DFT results

According to DFT (r2SCAN), amorphous Co49Fe33Nb18 (remark: a learned potential made the glass) has a mass density of 8.49 g/cm³.
According to r²SCAN+rVV10, amorphous ITO (In:Sn = 91:9) (remark: a learned potential made the glass) has a mass density of 6.89 g/cm³.
At the r²SCAN+rVV10 level, amorphous In-Si-O (cation ratio In:Si = 85:15) (remark: a learned potential made the glass) shows a mass density of 6.212 g/cm³, an E of 105.006 GPa, a ⟨CN_cation⟩ of 5.421, an average bond length of 2.102 Å and an E_form of -1.986 eV atom⁻¹.
At the r²SCAN+rVV10 level, amorphous BSiZrON (17.2 at.% B, 12.2 at.% Si, 8.8 at.% Zr, 49.4 at.% O and 12.3 at.% N) (remark: a learned potential made the glass) shows a mass density of 3.080 g/cm³, an E of 75.564 GPa, a ⟨CN_cation⟩ of 3.952, an average bond length of 1.720 Å and an E_form of -2.525 eV atom⁻¹.
According to r²SCAN+rVV10, amorphous Si-P-O (cation ratio Si:P = 78:22) (remark: a learned potential made the glass) has a mass density of 2.326 g/cm³, an E of 61.251 GPa, a ⟨CN_cation⟩ of 4.031, an average bond length of 1.603 Å and an E_form of -2.797 eV atom⁻¹.
At the r²SCAN+rVV10 level, amorphous Hf51Y23Zr15Si11 oxynitride with 16% N (remark: a learned potential made the glass) shows a mass density of 7.432 g/cm³, an E of 140.025 GPa, a ⟨CN_cation⟩ of 6.060, an average bond length of 2.141 Å and an E_form of -3.332 eV atom⁻¹.
According to r²SCAN+rVV10, amorphous As-S-Ga (36 at.% S and 28 at.% Ga, balance As) (remark: a learned potential made the glass) has a mass density of 4.06 g/cm³.
At the a learned potential level, amorphous SiAlTaON (15.3 at.% Si, 10.6 at.% Al, 10.6 at.% Ta, 45.2 at.% O and 18.4 at.% N) shows a mass density of 4.451 g/cm³, a number density (ρN) of 74.361 atoms/nm³ and a ⟨CN_cation⟩ of 4.417.